| crystal | system | theory | remark | Ga 1s BE shift (initial state only) vs. mean Ga BE of the defect-free film [eV] | change in the atom's initial-state Ga 1s binding energy on introducing the defect [eV] |
|---|---|---|---|---|---|
| InGaZnO4 in the amorphous phase | Ga atom (bonded to 4 O; to 5 O without the defect; 2.29 Å from the defect) at an O vacancy holding one H (charge +1; as H on metal; the missing O was bonded to 1 In, 1 Ga and 1 Zn; nearest metals In at 1.9 Å, Ga at 2.3 Å, Zn at 2.4 Å, In at 2.8 Å and In at 3.4 Å) | DFT (r2SCAN) | not checked against measurements; a learned potential made the glass; without the cell's charged background, about 0.2 eV higher per unit of positive charge; with the core hole its sign may differ | 0.46 | 0.36 |